Simulation summary

r²SCAN run on ZrO₂ (P4₂/nmc) finished: lowest zone-centre optic mode frequency (negative when imaginary) = 101.2 1/cm, direction-averaged optical dielectric constant = 5.073, n∞ (orientational average) = 2.252, double refraction (ne − no) = -0.132 [expt.: electronic permittivity = 4.9 (tetragonal, average over directions); ZrO2 (baddeleyite, P21/c): size of the birefringence = 0.07 (greatest minus least index); ZrO2 (tetragonal, P42/nmc): refractive index = 2.05 (film, visible region, approximate)]
GGA-PBE run on Ga₂AlP₂As (P3m1), keeping the In₂AlP₂As lattice finished: Hill-averaged shear modulus GH = 37.26 GPa, Young's modulus E in the Hill approximation = 80.85 GPa, elastic stiffness constant C11 = 86.50 GPa, elastic stiffness constant C12 = 8.99 GPa, elastic stiffness constant C13 = 3.37 GPa
PBE+D3(BJ) run on NbWSe₄ (C2/m), (100) in-plane biaxial strain of +2% finished: longest center-to-vertex distance in the Se coordination polyhedron = 2.614 Å, strain perpendicular to the (100) plane = -0.655 %
GGA-PBE run on Ni9Al3C (P4/mmm), +2.4% biaxial strain in the (001) plane finished: strain perpendicular to the (001) plane = -2.973 %
GGA-PBE run on PtCu₂ (P3̄m1), (0001) biaxial strain, ε∥ = +1.5%, ε⊥ = 0 finished: electronic density of states near the Fermi level (within about 0.2 eV) = 0.388 states/eV per atom, ⟨vF⟩ = 7.827 10⁵ m/s, E(ε) − E(0) = 7.374 meV per atom, average in-plane stress (tensile positive) = 5.800 GPa
PBE+U run on ordered Ba₀.₆Sr₀.₄MnO₃ (P3̄m1) finished: length of lattice vector a = 5.610 Å, c = 11.60 Å
SevenNet-l3i5 (machine-learned potential) run on BaPbRu₂O₆ (P4/nbm) finished: highest zone-center phonon frequency of the computed cell = 548.6 1/cm, E − E(I4̄2m ordering) = 2.753 meV per atom
GGA-PBEsol run on BaSrTi2O6 (I4mm) finished: length of lattice vector a = 5.558 Å, c = 7.954 Å, density = 5.632 g cm⁻³, average nearest-neighbor distance = 2.078 Å
PET-OMAD-S (machine-learned potential) run on As₂GaAl₂N₅ (R3m) (remark: without LO-TO splitting) finished: highest phonon wavenumber at q = 0 (without LO–TO splitting) = 771 1/cm
r²SCAN run on Li5PO (F-43m) finished: calculated band-gap energy = 1.16 eV
WC run on alpha-W₂C (P3̄m1), (0001) in-plane biaxial strain of +1.6% finished: electronic density of states near the Fermi level (within about 0.2 eV) = 0.452 states/eV per atom, ⟨vF⟩ = 6.953 10⁵ m/s
PET-MAD-S 1.6 (machine-learned potential) run on Ti₂NbN₃ (Immm), (100) in-plane biaxial strain of -2% finished: V/N = 9.7 Å³ per atom
GGA-PBE run on GaAs, nanosheet (remark: doubtful) finished: workfunction = 5.21 eV
GGA-PBEsol run on K₃VO₄ (I4̄2m), at 4 gigapascals finished: calculated smallest direct gap = 3.786 eV
GFN1-xTB (tight binding) run on HfTi₆N₇ (I4/mmm) (remark: without LO-TO splitting) finished: highest phonon wavenumber at q = 0 (without LO–TO splitting) = 469 1/cm
SevenNet-0 (machine-learned potential) run on Li₂NbBiO₆ (R3̄), (0001) in-plane biaxial strain of +1.5% finished: V/N = 12.0 Å³ per atom